DFT results

formula  case  method  remark  result
amorphous In-Ga-Zn oxide (In:Ga:Zn = 3:1:1)  O atom (of those within 4 Å) whose 1s level changes most at an O vacancy (charge 0)  LAK with a full core hole on r2SCAN geometries  such values missed their lab check; a learned potential made the glass; some sites may ionize in a larger cell; some sites aren't minima in HSE06; some sites include a lasting rearrangement of the glass  site-to-site scatter of the normalized first moment of the O K-edge absorption spectrum (1σ, 31 sites) 0.24 eV; centroid of the O K-edge X-ray absorption spectrum from 528 to 548 eV, broadened by 1 eV, aligned to the experimental peak of ZnO and averaged over the 3 O sites coordinated by 2 In and 1 Ga 538.60 eV; O K-edge XAS centroid (528–548 eV, 1 eV broadening, calibrated to the measured ZnO peak, averaged over the 3 O sites bonded to 2 In, 1 Ga and 1 Zn) 538.30 eV; 6-site mean of the normalised first moment M_1/M_0 of the O K-edge XAS for absorbers bonded to 3 In (528–548 eV integration window, 1 eV broadening, calibrated against the measured ZnO peak) 538.32 eV; centroid of the O K-edge X-ray absorption spectrum from 528 to 548 eV, broadened by 1 eV, aligned to the experimental peak of ZnO and averaged over the 4 O sites coordinated by 3 In and 1 Ga 538.26 eV; O K-edge XAS centroid (528–548 eV, 1 eV broadening, calibrated to the measured ZnO peak, averaged over the 3 O sites bonded to 1 In, 1 Ga and 2 Zn) 538.54 eV
amorphous indium gallium oxide with an atomic In:Ga ratio of 2:1  hydroxyl's O at interstitial H (charge +1)  r2SCAN with a full core hole  such values missed their lab check; a learned potential made the glass; some sites include a lasting rearrangement of the glass  site-to-site scatter of the normalized first moment of the O K-edge absorption spectrum (1σ, 33 sites) 0.32 eV; 7-site mean of the normalised first moment M_1/M_0 of the O K-edge XAS for absorbers bonded to 2 In (528–548 eV integration window, 1 eV broadening, calibrated against the measured ZnO peak) 539.21 eV; centroid of the O K-edge X-ray absorption spectrum from 528 to 548 eV, broadened by 1 eV, aligned to the experimental peak of ZnO and averaged over the 4 O sites coordinated by 2 In and 1 Ga 539.31 eV; 11-site mean of the normalised first moment M_1/M_0 of the O K-edge XAS for absorbers bonded to 3 In (528–548 eV integration window, 1 eV broadening, calibrated against the measured ZnO peak) 539.37 eV; centroid of the O K-edge X-ray absorption spectrum from 528 to 548 eV, broadened by 1 eV, aligned to the experimental peak of ZnO and averaged over the 3 O sites coordinated by 1 In and 1 Ga 539.47 eV; centroid of the O K-edge X-ray absorption spectrum from 528 to 548 eV, broadened by 1 eV, aligned to the experimental peak of ZnO and averaged over the 7 O sites coordinated by 1 In and 2 Ga 539.71 eV